- CH₃* on Si-terminated C54-TiSi₂(111): detailed balance with unit sticking on optB88-vdW//rev-vdW-DF2 (remark: the same calculation in rev-vdW-DF2 missed its lab check on binding energies) common logarithm of the desorption rate coefficient k_des in s⁻¹ at 200 °C -4.8, common logarithm of the desorption rate coefficient k_des in s⁻¹ at 300 °C -1.2, common logarithm of the desorption rate coefficient k_des in s⁻¹ at 400 °C 1.4
- Al(N(CH3)2)3 adsorbed on Al-terminated Al3Ta(110): detailed balance with unit sticking on optB88-vdW//rev-vdW-DF2 (remark: the same calculation in rev-vdW-DF2 missed its lab check on binding energies) common logarithm of the desorption rate coefficient k_des in s⁻¹ at 200 °C -11.2, common logarithm of the desorption rate coefficient k_des in s⁻¹ at 300 °C -5.8, common logarithm of the desorption rate coefficient k_des in s⁻¹ at 400 °C -2.1
- MoO₂Br bound to the silicon-terminated (101̄1) face of hexagonal-phase MoSi₂: detailed balance with unit sticking on RPBE//rev-vdW-DF2 (remark: the same calculation in rev-vdW-DF2 missed its lab check on binding energies) common logarithm of the desorption rate coefficient k_des in s⁻¹ at 200 °C -14.8, common logarithm of the desorption rate coefficient k_des in s⁻¹ at 300 °C -8.9, common logarithm of the desorption rate coefficient k_des in s⁻¹ at 400 °C -4.8
- PF₃ adsorbed on NiAl(110) exposing both Al and Ni atoms: detailed balance with unit sticking on optB88-vdW//rev-vdW-DF2 (remark: the same calculation in rev-vdW-DF2 missed its lab check on binding energies) common logarithm of the desorption rate coefficient k_des in s⁻¹ at 200 °C 6.6, common logarithm of the desorption rate coefficient k_des in s⁻¹ at 300 °C 8.3, common logarithm of the desorption rate coefficient k_des in s⁻¹ at 400 °C 9.4
- CH₃C(CH₂)NH₂(ads) on Rh(111): detailed balance with unit sticking on rev-vdW-DF2 (remark: this method missed its lab check on binding energies) common logarithm of the desorption rate coefficient k_des in s⁻¹ at 200 °C -1.1, common logarithm of the desorption rate coefficient k_des in s⁻¹ at 300 °C 2.2, common logarithm of the desorption rate coefficient k_des in s⁻¹ at 400 °C 4.6
- BHI₂(ads) on Cu(111): detailed balance with unit sticking on rev-vdW-DF2 (remark: this method missed its lab check on binding energies; some starts fell apart, so it may be short-lived) common logarithm of the desorption rate coefficient k_des in s⁻¹ at 200 °C 10.3, common logarithm of the desorption rate coefficient k_des in s⁻¹ at 300 °C 11.3, common logarithm of the desorption rate coefficient k_des in s⁻¹ at 400 °C 12.0
- MoBr₃(ads) on Mo(321): detailed balance with unit sticking on optB88-vdW//rev-vdW-DF2 (remark: the same calculation in rev-vdW-DF2 missed its lab check on binding energies; some starts fell apart, so it may be short-lived) common logarithm of the desorption rate coefficient k_des in s⁻¹ at 200 °C -44.0, common logarithm of the desorption rate coefficient k_des in s⁻¹ at 300 °C -33.2, common logarithm of the desorption rate coefficient k_des in s⁻¹ at 400 °C -25.6
- BH₂OC(CH₃)(CHC(CH₃)(O)) adsorbed on the Ru(0001) surface: detailed balance with unit sticking on rev-vdW-DF2 (remark: this method missed its lab check on binding energies) common logarithm of the desorption rate coefficient k_des in s⁻¹ at 200 °C -10.3, common logarithm of the desorption rate coefficient k_des in s⁻¹ at 300 °C -5.0, common logarithm of the desorption rate coefficient k_des in s⁻¹ at 400 °C -1.4
- IrAl(110) slab with Al/Ir termination carrying adsorbed Al(N(CH₃)₂)Cl₂: detailed balance with unit sticking on r2SCAN+rVV10//rev-vdW-DF2 (remark: the same calculation in rev-vdW-DF2 missed its lab check on binding energies) common logarithm of the desorption rate coefficient k_des in s⁻¹ at 200 °C -10.8, common logarithm of the desorption rate coefficient k_des in s⁻¹ at 300 °C -5.8, common logarithm of the desorption rate coefficient k_des in s⁻¹ at 400 °C -2.2
- adsorbed CH₃Cl on Si-terminated CoSi₂(111): detailed balance with unit sticking on optB88-vdW//rev-vdW-DF2 (remark: the same calculation in rev-vdW-DF2 missed its lab check on binding energies) common logarithm of the desorption rate coefficient k_des in s⁻¹ at 200 °C 11.2, common logarithm of the desorption rate coefficient k_des in s⁻¹ at 300 °C 11.6, common logarithm of the desorption rate coefficient k_des in s⁻¹ at 400 °C 11.9
- C₂H₂ adsorbed on CoAl(110) exposing both Al and Co atoms: detailed balance with unit sticking on r2SCAN+rVV10//rev-vdW-DF2 (remark: the same calculation in rev-vdW-DF2 missed its lab check on binding energies; the slab's lower magnetic state isn't used) common logarithm of the desorption rate coefficient k_des in s⁻¹ at 200 °C -19.4, common logarithm of the desorption rate coefficient k_des in s⁻¹ at 300 °C -13.1, common logarithm of the desorption rate coefficient k_des in s⁻¹ at 400 °C -8.6
- adsorbed Al(CH₃)₂F on Al-terminated Al₃Ti(110): detailed balance with unit sticking on RPBE//rev-vdW-DF2 (remark: the same calculation in rev-vdW-DF2 missed its lab check on binding energies; some starts fell apart, so it may be short-lived) common logarithm of the desorption rate coefficient k_des in s⁻¹ at 200 °C 12.1, common logarithm of the desorption rate coefficient k_des in s⁻¹ at 300 °C 13.0, common logarithm of the desorption rate coefficient k_des in s⁻¹ at 400 °C 13.6
- CH₃CHCCCH₂* on mixed Ru/Si-terminated RuSi(110) (CsCl structure): detailed balance with unit sticking on r2SCAN+rVV10//rev-vdW-DF2 (remark: the same calculation in rev-vdW-DF2 missed its lab check on binding energies) common logarithm of the desorption rate coefficient k_des in s⁻¹ at 200 °C -8.6, common logarithm of the desorption rate coefficient k_des in s⁻¹ at 300 °C -3.7, common logarithm of the desorption rate coefficient k_des in s⁻¹ at 400 °C -0.3
- CF₃C(O)CCOH(ads) on Ir(211): detailed balance with unit sticking on optB88-vdW//rev-vdW-DF2 (remark: the same calculation in rev-vdW-DF2 missed its lab check on binding energies) common logarithm of the desorption rate coefficient k_des in s⁻¹ at 200 °C -24.3, common logarithm of the desorption rate coefficient k_des in s⁻¹ at 300 °C -16.6, common logarithm of the desorption rate coefficient k_des in s⁻¹ at 400 °C -11.2
- CH₄ adsorbed on HfN(100) exposing both Hf and N atoms: detailed balance with unit sticking on rev-vdW-DF2 (remark: this method missed its lab check on binding energies; the program warned about an electronic state) common logarithm of the desorption rate coefficient k_des in s⁻¹ at 200 °C 11.9, common logarithm of the desorption rate coefficient k_des in s⁻¹ at 300 °C 12.1, common logarithm of the desorption rate coefficient k_des in s⁻¹ at 400 °C 12.2
- adsorbed SiF₃I on Si-terminated TaSi₂(101̄2): detailed balance with unit sticking on r2SCAN+rVV10//rev-vdW-DF2 (remark: the same calculation in rev-vdW-DF2 missed its lab check on binding energies) common logarithm of the desorption rate coefficient k_des in s⁻¹ at 200 °C 12.9, common logarithm of the desorption rate coefficient k_des in s⁻¹ at 300 °C 13.3, common logarithm of the desorption rate coefficient k_des in s⁻¹ at 400 °C 13.6
- NO adsorbate on the aluminum-terminated (001) face of θ-CuAl₂: detailed balance with unit sticking on r2SCAN+rVV10//rev-vdW-DF2 (remark: the same calculation in rev-vdW-DF2 missed its lab check on binding energies; some starts fell apart, so it may be short-lived) common logarithm of the desorption rate coefficient k_des in s⁻¹ at 200 °C -19.0, common logarithm of the desorption rate coefficient k_des in s⁻¹ at 300 °C -12.7, common logarithm of the desorption rate coefficient k_des in s⁻¹ at 400 °C -8.4
- adsorbed MoCl₅ on Si-terminated Mo₃Si(110): detailed balance with unit sticking on rev-vdW-DF2 (remark: this method missed its lab check on binding energies) common logarithm of the desorption rate coefficient k_des in s⁻¹ at 200 °C -20.2, common logarithm of the desorption rate coefficient k_des in s⁻¹ at 300 °C -13.5, common logarithm of the desorption rate coefficient k_des in s⁻¹ at 400 °C -8.8
- Br adatom on Si-terminated TiSi(210) (lattice parameters b < c < a): detailed balance with unit sticking on rev-vdW-DF2 (remark: this method missed its lab check on binding energies) common logarithm of the desorption rate coefficient k_des in s⁻¹ at 200 °C -20.2, common logarithm of the desorption rate coefficient k_des in s⁻¹ at 300 °C -14.3, common logarithm of the desorption rate coefficient k_des in s⁻¹ at 400 °C -10.1
- SiH₂Cl₂(ads) on W(110): detailed balance with unit sticking on r2SCAN+rVV10//rev-vdW-DF2 (remark: the same calculation in rev-vdW-DF2 missed its lab check on binding energies; some starts fell apart, so it may be short-lived) common logarithm of the desorption rate coefficient k_des in s⁻¹ at 200 °C -16.4, common logarithm of the desorption rate coefficient k_des in s⁻¹ at 300 °C -10.6, common logarithm of the desorption rate coefficient k_des in s⁻¹ at 400 °C -6.6
- AlF₂I adsorbed on RhAl(110) exposing both Al and Rh atoms: detailed balance with unit sticking on optB88-vdW//rev-vdW-DF2 (remark: the same calculation in rev-vdW-DF2 missed its lab check on binding energies; a pose with a barely broken bond is lower; some starts fell apart, so it may be short-lived) common logarithm of the desorption rate coefficient k_des in s⁻¹ at 200 °C -4.2, common logarithm of the desorption rate coefficient k_des in s⁻¹ at 300 °C -0.4, common logarithm of the desorption rate coefficient k_des in s⁻¹ at 400 °C 2.2
- Mo₂N(001) slab (β phase, Mo/N termination) with NH₃ adsorbed: detailed balance with unit sticking on rev-vdW-DF2 (remark: this method missed its lab check on binding energies; the program warned about an electronic state) common logarithm of the desorption rate coefficient k_des in s⁻¹ at 200 °C 2.6, common logarithm of the desorption rate coefficient k_des in s⁻¹ at 300 °C 4.8, common logarithm of the desorption rate coefficient k_des in s⁻¹ at 400 °C 6.3
- AlH2Cl adsorbed on Al-terminated γ-TiAl(110): detailed balance with unit sticking on rev-vdW-DF2 (remark: this method missed its lab check on binding energies; a bond is so stretched that an adsorbate may be little more than its pieces) common logarithm of the desorption rate coefficient k_des in s⁻¹ at 200 °C -4.7, common logarithm of the desorption rate coefficient k_des in s⁻¹ at 300 °C -1.0, common logarithm of the desorption rate coefficient k_des in s⁻¹ at 400 °C 1.6
- SiBr2I2 adsorbed on Si-terminated HfSi(210) (axes b < c < a): detailed balance with unit sticking on r2SCAN+rVV10//rev-vdW-DF2 (remark: the same calculation in rev-vdW-DF2 missed its lab check on binding energies; an adsorbate has partly split; some starts fell apart, so it may be short-lived) common logarithm of the desorption rate coefficient k_des in s⁻¹ at 200 °C -14.9, common logarithm of the desorption rate coefficient k_des in s⁻¹ at 300 °C -9.4, common logarithm of the desorption rate coefficient k_des in s⁻¹ at 400 °C -5.6